Simulation summary

SnPt3S8 (space group C2/m) was studied in DFT (LDA), where its computed smallest direct gap equals 0.930 eV. Al$_2$In$_4$NSb$_2$As$_3$ (space group Pm, monoclinic) was studied in HSEsol, where its energy of mixing from In4Al2NSb5 and In4Al2NAs5 in the Pm structure equals 20.07 meV/atom. CoY$_6$O$_{12}$ (space group R$\bar{3}$, rhombohedral) (with the lattice vectors of Sc$_6$CoO$_{12}$) was studied in DFT-r2SCAN (remark: without LO-TO splitting), where its highest zone-center phonon frequency equals 762 cm-1. Cu$_4$PtAl (space group F$\bar{4}$3m, cubic) was studied in TPSS, where its volume equals 12.6 Å³/atom. Within SCAN+rVV10, ZnCsSbBr$_4$Cl$_2$ (space group C2, monoclinic) is found to have a volume of 35.5 Å³/atom. Within DFT-PBEsol, Ga$_8$Sb$_7$P (space group F$\bar{4}$3m, cubic) is found to have a volume of 27.4 Å³/atom. monoclinic Zn4SSeTe2 (space group Cm) was studied in PET-OMat-S (machine-learned potential) (remark: without LO-TO splitting), where its highest zone-center phonon frequency equals 277 cm-1. Within DFT-r2SCAN, InAuRa$_2$O$_4$ (space group P4/mmm, tetragonal) (under biaxial strain of -0.75% in the (110) plane) is found to have a lowest optical phonon at the zone centre (negative if imaginary) of 58.54 cm⁻¹.